{"formula": "BN", "case": "Si_{B} in a sheet, 6.25% Si-doped", "xc": "LDA", "M_tot per cell [Bohr magnetons]": 1, "largest local magnetic moment (spin contribution) [Bohr magnetons]": 0.757}